Simulation summary

## bcc Mo(110) / 7 atomic planes of Ta-terminated WC-type TaN(0001) / bcc Mo(110) junction, ordered bottom → top, 15:14:15 lateral supercell, strained ≤0.9%, close-packed directions in parallel
r2SCAN results
remark: an idealized interface
interlayer spacing (between the lower Mo and the TaN): 2.37 Å
shortest Mo-N distance (between the lower Mo and the TaN): 3.86 Å
shortest Mo-Ta distance (between the lower Mo and the TaN): 2.72 Å

## fcc rhodium (111) junction with a 4-atomic-plane hcp ruthenium (0001) liner, listed from the bottom up, strained by up to 0.4%, close-packed rows parallel, the two leads twinned
r2SCAN results
remark: an idealized interface
interlayer spacing (between the Ru and the upper Rh): 2.16 Å
shortest Ru-Rh distance (between the Ru and the upper Rh): 2.66 Å

## the Mo2N (fcc metal with ordered N in half of its octahedral holes)(001) / fcc Ir(111) junction, listed from the bottom up, matched at 6:17 surface cells, strained by up to 1.6%, each crystal's close-packed rows turned from the last one's by 4°
r2SCAN results
remark: an idealized interface; a lower structure may exist
interlayer spacing (between the lower Mo2N and the upper Ir): 2.34 Å
shortest N-Ir distance (between the lower Mo2N and the upper Ir): 2.78 Å
shortest Mo-Ir distance (between the lower Mo2N and the upper Ir): 2.45 Å

## fcc Rh(111) / 1 atomic plane of hcp Ti(0001) / fcc Rh(111) junction, written from the bottom layer up, lattice-matched with 16:13:16 surface cells, strains up to 1%, close-packed rows misoriented by 14° at the lower interface and 14° at the upper, upper lead a twin of the lower
r2SCAN results
remark: an idealized interface
interlayer spacing (between the Ti and the upper Rh): 2.06 Å
shortest Ti-Rh distance (between the Ti and the upper Rh): 2.30 Å

## two Os2Al3-type Ru2Al3(110) crystals separated by 7 atomic planes of rock-salt TaN(111) with Ta termination, bottom layer first, near-coincidence cell with 4, 15 and 4 surface unit cells, strain no more than 3.2%, twist angles between neighbouring crystals' close-packed directions θ_1 = 11°, θ_2 = 11°
r2SCAN results
remark: an idealized interface
interlayer spacing (between the TaN and the upper Ru2Al3): 2.34 Å
shortest N-Al distance (between the TaN and the upper Ru2Al3): 3.69 Å
shortest N-Ru distance (between the TaN and the upper Ru2Al3): 3.47 Å
shortest Ta-Al distance (between the TaN and the upper Ru2Al3): 2.59 Å
shortest Ta-Ru distance (between the TaN and the upper Ru2Al3): 2.48 Å

## stack of hcp ruthenium (0001) topped by bcc molybdenum (001), listed bottom to top, common cell with 5:3 surface unit cells, peak strain 2.6%, successive crystals' close-packed directions rotated 14°
r2SCAN results
remark: an idealized interface; a lower structure may exist
interlayer spacing (between the lower Ru and the upper Mo): 0.32 Å
shortest Ru-Mo distance (between the lower Ru and the upper Mo): 2.46 Å

## fcc-Ir(111)/CsCl-structured RhAl(110) heterointerface, bottom-up layer order, 15:8 surface-cell ratio, up to 1.6% applied strain, close-packed rows parallel
r2SCAN results
remark: an idealized interface
interlayer spacing (between the lower Ir and the upper RhAl): 2.25 Å
shortest Ir-Al distance (between the lower Ir and the upper RhAl): 2.54 Å
shortest Ir-Rh distance (between the lower Ir and the upper RhAl): 2.68 Å

## C11b MoSi2(110) / C54 TiSi2(001) junction, listed from the bottom up, strained by up to 2.8%, close-packed rows parallel, with a the shortest axis and c the longest
r2SCAN results
remark: an idealized interface
interlayer spacing (between the lower MoSi2 and the upper TiSi2): 2.17 Å
shortest Si-Si distance (between the lower MoSi2 and the upper TiSi2): 2.53 Å
shortest Si-Ti distance (between the lower MoSi2 and the upper TiSi2): 2.55 Å
shortest Mo-Si distance (between the lower MoSi2 and the upper TiSi2): 2.57 Å
shortest Mo-Ti distance (between the lower MoSi2 and the upper TiSi2): 3.15 Å